Calculated properties

* Ga in Cmce, [010], [001] shear strain component = +5.4%: LDA (VWN) near-Fermi-level density of states (DOS, window half-width ≈ 0.2 eV) 0.216 states/eV per atom, mean magnitude of the group velocity on the Fermi surface 7.724 10⁵ m/s
* CdZn in Fd-3m: r²SCAN near-Fermi-level density of states (DOS, window half-width ≈ 0.2 eV) 0.330 states/eV per atom, mean magnitude of the group velocity on the Fermi surface 16.10 10⁵ m/s, intraband plasma frequency ω_p (isotropic average) 10.89 eV, orientationally averaged ρλ figure of merit 6.575 10⁻¹⁶ Ω m²
* Pd, 8 GPa: PBE+SOC near-Fermi-level density of states (DOS, window half-width ≈ 0.2 eV) 1.995 states/eV per atom, mean magnitude of the group velocity on the Fermi surface 2.924 10⁵ m/s
* ScAuGe in P63mc, +1% biaxial strain in the (0001) plane: DFT-LDA (remark: doubtful) near-Fermi-level density of states (DOS, window half-width ≈ 0.2 eV) 0.191 states/eV per atom